Task: estimate the r2SCAN+rVV10 result for Y₂MnSe₄ in Fd3̄m, #227.
Answer: largest spin moment within a sphere 4.34 μB

Q: What does r2SCAN+U give for Ca₂FePtO₆ in P2₁/c, #14?
A: The largest spin moment within a sphere is 3.89 μB and the best other order less best altermagnet is -18 meV per magnetic atom.

Task: estimate the r2SCAN meta-GGA result for LiAc₂NpS₆ in P2₁/c, #14.
Answer: largest spin moment within a sphere 2.33 μB, mean spin splitting in the top 1 eV of filled states 0.022 eV, mean spin splitting in the bottom 1 eV of empty states 0.009 eV and best other order less best altermagnet 0.6 meV per magnetic atom

Q: What does r2SCAN meta-GGA give for CuZrF₆ in P1̄, #2?
A: The largest spin moment within a sphere is 0.81 μB.